When a single interstitial Ni atom in a-AlN (charge state +3, averaged over the lowest-energy site in each cell) is calculated with r²SCAN (remark: a learned potential made the glass; charge or spin leaves the guest in some cells), the Bader effective charge of Ni, positive for electron loss is 0.83 e and the total magnetisation is 1 Bohr magnetons.
We ran r²SCAN on a single interstitial Ni atom in a-La2Hf2O7 (charge state +2, averaged over the lowest-energy site in each cell) (remark: a learned potential made the glass) and found that its Bader effective charge of Ni, positive for electron loss is 1.18 e and its total magnetisation is 2 Bohr magnetons.
When a single interstitial Ni atom in a-ZrO2 (q = 0, cell-to-cell mean) is calculated with r²SCAN (remark: a learned potential made the glass), the Bader net charge qB of Ni at the initial site of the migration path is 0.24 e, the N↑ − N↓ in the initial state of migration is 0.0 Bohr magnetons, the nearest-neighbor distance of Ni in the initial state of migration is 1.85 Å and the strain energy of the amorphous host at the initial state of the hop is 0.96 eV.
We ran r²SCAN on nickel hopping between interstitial positions in Ta4N3 in #139 (vacancy-ordered rock-salt structure) and found that its Bader charge on Ni at the saddle point is -0.97 e, its magnetic moment of Ni at the transition state is 0 Bohr magnetons, its saddle-point relaxation volume is 14.5 Å³, its d_min(Ni-Ta) at the TS is 2.12 Å and its d_min(Ni-N) at the TS is 2.72 Å.
We ran r2SCAN on r2SCAN+rVV10 geometries on a surface Ni atom (bonded to H and 5 Si, and to Si of the adsorbate; 0.1 Å above the adsorbate-free surface's top heavy atom) beside intact adsorbed SiH2(NHtBu)2 on clean NiSi(010) surface (indexed in Pnma with b as the shortest axis) (surface concentration Γ = 0.44 nm⁻²) (remark: the thin slab distorts; the surface is metastable, as it has a lower form) and found that its Q_Bader of Ni (ground state) is -0.29 e and its net Bader charge of the core-ionized nickel atom, core-hole charge included is 0.06 e.
We ran r²SCAN on an extra nickel atom in organosilicate glass (SiCOH) with one methyl group per three Si (charge state +1, averaged over the lowest-energy site in each cell) (remark: the glass is a bond-switching model) and found that its Bader effective charge of Ni, positive for electron loss is 0.75 e and its total magnetisation is 1 Bohr magnetons.
When a nickel substitutional on titanium in TiSi2 in #63 is calculated with r²SCAN, the QTAIM atomic charge q(Ni) is -0.53 e, the Ni site moment, m(Ni) is 0 Bohr magnetons, the Ω_rel is 0.5 Å³ and the nearest Ni–Si separation is 2.17 Å.
We ran r²SCAN on nickel hopping between interstitial positions in TaN in #189 and found that its QTAIM charge of Ni in the ground-state configuration is -0.49 e, its magnetic moment of Ni in the lowest-energy state is 0 Bohr magnetons, its defect-induced volume change upon relaxation, lowest-energy state is 13.1 Å³, its shortest Ni-N distance in the lowest-energy state is 1.90 Å and its shortest Ni-Ta distance in the lowest-energy state is 2.14 Å.
We ran r²SCAN on nickel diffusing by the vacancy mechanism in NbC in #225 (replacing niobium, with a niobium-site vacancy as its partner) and found that its Bader charge on Ni at the saddle point is 0.40 e, its magnetic moment of Ni at the transition state is 0 Bohr magnetons, its saddle-point relaxation volume is 2.6 Å³ and its d_min(Ni-C) at the TS is 1.89 Å.
We ran r²SCAN on a single interstitial Ni atom in a-Zn2SiO4 (q = +2, cell-to-cell mean) (remark: a learned potential made the glass) and found that its Bader net charge qB of Ni at the initial site of the migration path is 1.33 e, its N↑ − N↓ in the initial state of migration is 2 Bohr magnetons, its nearest-neighbor distance of Ni in the initial state of migration is 1.96 Å and its strain energy of the amorphous host at the initial state of the hop is 3.63 eV.